Computed values

fluorine-covered α-cristobalite SiO₂(101) at 4.9 F atoms/nm², etch step (*O)SiF3 + CF2(g) → SiF3-CF2-*O (CF2 inserting into the Si-O back bond; once the site has reacted with 2 HF), 1.63 nm² surface cell / r²SCAN+rVV10 / slab HOMO energy vs. vacuum before the reaction step: -9.17 eV / position of the slab's lowest empty level prior to reaction, with the vacuum level set to zero: -2.26 eV / change in the slab's outward dipole per simulation cell on going from the unreacted surface to the saddle point: 0.16 e Å
Si(110) surface with each topmost Si atom bonded to one H atom, etch step (*Si)SiCl3 → *SiCl + SiCl2(g) (SiCl2 leaving; once the site has reacted with 2 HCl), 1.25 nm² surface cell / r²SCAN+rVV10 (remark: its k-points omit Γ, so the gap may be too wide) / slab HOMO energy vs. vacuum before the reaction step: -5.80 eV / position of the slab's lowest empty level prior to reaction, with the vacuum level set to zero: -4.13 eV